B2AsSb(11-20) surface (R3m), 8.9 Å film by WC -> ionization energy 4.91 eV
GaAl3B2N6 (Cm) by GGA-PBE -> static dielectric constant 13.7
TaNbP2 (Imm2), neutral P_i, 32-atom cell by r²SCAN+SOC -> density of states within about 0.4 eV of the Fermi level 0.316 states/eV per atom
RbCd2Hg2As3 (P-4m2) by GGA-PBE -> volume 27.3 Å³ per atom
FePd(11-20) surface (R-3m), 4.0 Å film by GGA-PBE (remark: doubtful: it includes the strain energy of another functional's geometry) -> surface energy 1.82 J/m²
LiScTaS4 (P2/m), Cl_S (5-fold site), 25% Cl by SCAN -> density of states within about 0.4 eV of the Fermi level 0.357 states/eV per atom
WMoSSe3 (Cm), sheet, 1 layer by optB88-vdW (remark: doubtful) -> hole mass (harmonic mean over directions) 0.566 m_e
FeCoPdNi (Pmmm) by MACE-MPA-0 (machine-learned potential) -> formation energy -0.01 eV per atom
Co3Al4(0 1 0) surface (Cm), 6.8 Å film by EAM (force field) -> surface energy 1.49 J/m²
wurtzite SiGe (P63mc) by PET-MAD-S 1.6 (machine-learned potential) -> volume 21.4 Å³ per atom
TaPbS2 (P63/mmc), Sb_Pb, 1 in 8 by LDA (remark: doubtful) -> substitution energy 0.38 eV
W3S5Te (Cm), sheet, 2 layers by PBE+D3(BJ) -> cleavage energy 0.58 J/m²
Na3AsSe3 (P213), Si_As, 1 in 4 by r²SCAN+rVV10 (remark: doubtful: it includes the strain energy of another functional's geometry) -> substitution energy 0.00 eV
HfW2ZrSi4 (Pm) by PET-OMat-S (machine-learned potential) -> volume 15.8 Å³ per atom
CuS (Cmcm), P_S (5-fold site), 16.7% P by LDA -> lattice constant a 3.625 Å, lattice constant b 6.560 Å, lattice constant c 15.82 Å, mean distance from the doped site to its 5 nearest neighbours 2.194 Å, change in volume per atom 0.132 %
Hf3SSe5 (R3) by r²SCAN+D3(BJ) -> volume 24.7 Å³ per atom
InGaCdO4 (R3m) by HSE06@PBE -> theoretical widest gap near the Fermi level 2.210 eV, theoretical gap between filled and empty levels 2.210 eV
AlAsN2O (Cc), (010) surface, 5.8 Å film by r²SCAN+D3(BJ)-ATM (remark: doubtful: it includes the strain energy of another functional's geometry) -> surface energy 1.73 J/m²
β-InSe, neutral V_Se, under +1.5% of biaxial strain in the (0001) plane, 32-atom cell, In-rich by PBE+D3(BJ) -> formation energy 1.52 eV
ZrSiO4 (F-43m) by GGA-PBE -> lattice constant a 8.293 Å
LaRu3Si2 (P6/mmm), Ca substituting for La, 1 in 6 by PET-OMat-S (machine-learned potential) (remark: doubtful: this method may have relaxed the cell to another structure than the given one) -> substitution energy 1.03 eV
In2Ga3AlAs6 (Pm), neutral V_In (site 1 of 2), 24-atom cell, from the pure elements by SCAN (remark: doubtful: it includes the strain energy of another functional's geometry) -> formation energy 3.42 eV
Hf3ZrS8 (P2/m) by HSE06@PBE -> theoretical band gap 1.69 eV
MgHgSeTe(11-20) surface (R3m), 11.1 Å film by GGA-PBEsol -> electron affinity 4.38 eV